Simulation summary

| Formula | Case | Functional | Remark | Highest local vibrational mode frequency of the defect (harmonic, frozen host) [cm-1] | Bader charge q_Bader of that O [e] |
|---|---|---|---|---|---|
| interstitial O in amorphous In-Ga-Zn oxide (In:Ga:Zn = 1:3:2) | charge -2, as an oxide ion, with O bonded to Zn at 1.89 Å, Zn at 1.92 Å, In at 2.14 Å | r²SCAN | a learned potential made the glass | 640 | -1.28 |